Simulation summary

Compound	Symmetry	System	Functional	Remark	Result	measured
rhombohedral Ag1 Al1 S1 Se1	R3m, No. 160	-1.5% (0001) biaxial strain	GGA-PBEsol	-	minimum optical phonon frequency ω$_{min}$ at the Γ point (imaginary modes negative) 39.54 cm⁻¹	-
rhombohedral Mg1 O3 Ru1	R$\bar{3}$, No. 148	-	PET-OMat-S (machine-learned potential)	-	minimum optical phonon frequency ω$_{min}$ at the Γ point (imaginary modes negative) 132.1 cm⁻¹	-
Ir2GaPb	P-6m2	-	PET-OMAD-S (machine-learned potential)	-	minimum optical phonon frequency ω$_{min}$ at the Γ point (imaginary modes negative) 102.1 cm⁻¹	-
rhombohedral Lu1 O3 Sc1	R3m, No. 160	-	GGA-PBEsol	-	minimum optical phonon frequency ω$_{min}$ at the Γ point (imaginary modes negative) 120.9 cm⁻¹; direction-averaged optical dielectric constant 4.313; orientationally averaged refractive index in the long-wavelength limit 2.077; optical birefringence (extraordinary minus ordinary) -0.005	-
orthorhombic Al1 Ga1 N3 Y1	Imm2, No. 44	lattice fixed to that of ScGaAlN$_3$	GGA-PBE	-	minimum optical phonon frequency ω$_{min}$ at the Γ point (imaginary modes negative) -139.7 cm⁻¹; direction-averaged optical dielectric constant 7.749; orientationally averaged refractive index in the long-wavelength limit 2.784	-
wurtzite GaN	-	-	GGA-PBE	-	minimum optical phonon frequency ω$_{min}$ at the Γ point (imaginary modes negative) 137.4 cm⁻¹; direction-averaged optical dielectric constant 6.002; orientationally averaged refractive index in the long-wavelength limit 2.450	electronic permittivity 5.35 (wurtzite, high-frequency), refractive index 2.33 (wurtzite, visible range)
monoclinic Li1 Na1 Nb1 O6 Ta1	C2, No. 5	-	MACE-MPA-0 (machine-learned potential)	-	minimum optical phonon frequency ω$_{min}$ at the Γ point (imaginary modes negative) 51.27 cm⁻¹	-
α-Zr	P63/mmc	+3.38% shear strain between [0001] and [1-100]	GGA-PBEsol	-	minimum optical phonon frequency ω$_{min}$ at the Γ point (imaginary modes negative) 64.34 cm⁻¹	-
Sb1 Sc1 Se2 Te1	-	two-dimensional (2D) nanosheet	PET-OMat-S+D3(BJ) (machine-learned potential)	-	minimum optical phonon frequency ω$_{min}$ at the Γ point (imaginary modes negative) 51.38 cm⁻¹	-
monoclinic Cd1 Mg4 O6 Zn1	P2/m, No. 10	16 GPa	GGA-PBEsol	-	minimum optical phonon frequency ω$_{min}$ at the Γ point (imaginary modes negative) 132.9 cm⁻¹; direction-averaged optical dielectric constant 3.772; orientationally averaged refractive index in the long-wavelength limit 1.942	-
orthorhombic Mg3 O4 Zn1	Pmm2, No. 25	-1.5% (010) biaxial strain	GGA-PBEsol	-	minimum optical phonon frequency ω$_{min}$ at the Γ point (imaginary modes negative) 88.42 cm⁻¹; direction-averaged optical dielectric constant 3.377; orientationally averaged refractive index in the long-wavelength limit 1.838	-
3R-WS$_2$	R3m, No. 160	1 GPa	GFN1-xTB (tight binding)	-	minimum optical phonon frequency ω$_{min}$ at the Γ point (imaginary modes negative) 312.0 cm⁻¹	-
monoclinic Mn3 O8 Ru1	Pm, No. 6	-	MACE-MPA-0 (machine-learned potential)	not the ground state	minimum optical phonon frequency ω$_{min}$ at the Γ point (imaginary modes negative) 43.74 cm⁻¹	-
trigonal C1 Ge5 Hf2 Si4	P3m1, No. 156	-	PET-OMat-S (machine-learned potential)	-	minimum optical phonon frequency ω$_{min}$ at the Γ point (imaginary modes negative) -41.77 cm⁻¹	-
layered LiCoO₂	R-3m, #166	+1.5% uniaxial strain along [0001]	GGA-PBEsol	-	minimum optical phonon frequency ω$_{min}$ at the Γ point (imaginary modes negative) 232.7 cm⁻¹	-
tetragonal Bi2 S1 Zn4	P4/mmm, No. 123	-	PBE+D3	-	minimum optical phonon frequency ω$_{min}$ at the Γ point (imaginary modes negative) -220.2 cm⁻¹	-
tetragonal Hf1 O6 Pb1 Sr2	P4/mmm, No. 123	-	MACE-MPA-0+D3(BJ) (machine-learned potential)	-	minimum optical phonon frequency ω$_{min}$ at the Γ point (imaginary modes negative) -87.35 cm⁻¹	-
wurtzite CdSe	-	-0.75% (0001) biaxial strain	GGA-PBE	-	minimum optical phonon frequency ω$_{min}$ at the Γ point (imaginary modes negative) 34.04 cm⁻¹	-
4H-SiC	-	+0.75% (0001) biaxial strain	LDA	-	minimum optical phonon frequency ω$_{min}$ at the Γ point (imaginary modes negative) 191.2 cm⁻¹; direction-averaged optical dielectric constant 7.104	unstrained SiC (4H, P63mc): electronic permittivity 6.56 (in the basal plane)
AgCl$_{6}$Cs$_{2}$In double perovskite	Fm-3m, No. 225	-	GGA-PBEsol	-	minimum optical phonon frequency ω$_{min}$ at the Γ point (imaginary modes negative) 36.32 cm⁻¹; optical birefringence (extraordinary minus ordinary) 0.000	-
cubic Al3 Ga1 N4	P$\bar{4}$3m, No. 215	strained +5.4% in shear between [001] and [110]	r²SCAN	-	minimum optical phonon frequency ω$_{min}$ at the Γ point (imaginary modes negative) 248.0 cm⁻¹	-
trigonal Cu1 S2 Zn1	P3m1, No. 156	-	PET-MAD-S 1.6 (machine-learned potential)	-	minimum optical phonon frequency ω$_{min}$ at the Γ point (imaginary modes negative) 72.89 cm⁻¹	-
P	-	sheet, -1.6% biaxial strain in its plane	vdW-DF-C09	-	minimum optical phonon frequency ω$_{min}$ at the Γ point (imaginary modes negative) 86.24 cm⁻¹	-
hexagonal Hf1 N2 V1	P$\bar{6}$m2, No. 187	-	PET-OMat-S (machine-learned potential)	-	minimum optical phonon frequency ω$_{min}$ at the Γ point (imaginary modes negative) 174.8 cm⁻¹	-
ZrSSe	-	sheet, on the lattice of SnSSe	LDA	-	minimum optical phonon frequency ω$_{min}$ at the Γ point (imaginary modes negative) 118.1 cm⁻¹	-
zinc-blende GaAs	F$\bar{4}$3m, No. 216	under biaxial strain of +2% in the (110) plane, other dimensions fixed	GGA-PBEsol	-	minimum optical phonon frequency ω$_{min}$ at the Γ point (imaginary modes negative) 246.7 cm⁻¹	-
tetragonal PbTiO$_3$	-	under biaxial strain of +1.5% in the (100) plane, other dimensions fixed	WC	-	minimum optical phonon frequency ω$_{min}$ at the Γ point (imaginary modes negative) 65.81 cm⁻¹	-
HfSTe	-	sheet, +1.5% biaxial strain in its plane	GGA-PBE	-	minimum optical phonon frequency ω$_{min}$ at the Γ point (imaginary modes negative) 75.32 cm⁻¹	-
rock-salt InN	Fm-3m	-1.6% uniaxial strain along [001]	GGA-PBE	-	minimum optical phonon frequency ω$_{min}$ at the Γ point (imaginary modes negative) 227.7 cm⁻¹	-
wurtzite GaP	P6$_3$mc, No. 186	uniaxial strain ε = -1.2% along [11$\bar{2}$0]	GGA-PBE	-	minimum optical phonon frequency ω$_{min}$ at the Γ point (imaginary modes negative) 76.53 cm⁻¹	-
cubic Mg2 Pt1	Fm$\bar{3}$m, No. 225	-	GGA-PBEsol	-	minimum optical phonon frequency ω$_{min}$ at the Γ point (imaginary modes negative) 202.2 cm⁻¹	-
orthorhombic Cu1 Ni4 Y1	Cmmm, No. 65	-	GGA-PBE	-	minimum optical phonon frequency ω$_{min}$ at the Γ point (imaginary modes negative) 88.84 cm⁻¹	-